{"formula": "CrFeCo4Ge2", "sg": "R-3m", "case": "-1% biaxial strain in the (0001) plane", "xc": "GGA-PBEsol", "calculated band gap [eV]": 0.00}
{"formula": "Mo1 O6 Pb1 Sr2", "sg": "Fm-3m", "case": "at 4.5 GPa", "xc": "GGA-PBE", "calculated band gap [eV]": 0.29}